LAK ΔSCF on r2SCAN geometries predicts that a Hf atom (bonded to 1 H at 1.97 Å and 5 O at 1.99 to 2.26 Å; bonded to the added H; 3.2 Å into the monoclinic HfO2(001) from the electrode's outer plane) at interstitial H (1.8 Å into the monoclinic HfO2(001) from the electrode's outer plane) in a stack of metal-insulator-metal stack (monoclinic HfO$_{2}$(001), TaN(001) electrodes) (remark: atoms' shifts narrowly missed their lab check; one small model of the interface; the stack has a lower, rebuilt form; a final state screened by an electron from the metal, up to 1 eV under the poorly screened one; the oxide's binding energies are probably too high) has a Hf 4f core-level shift relative to the free HfF$_{4}$ molecule (solid BE from E$_{F}$, molecular BE from E$_{vac}$) of -7.89 eV.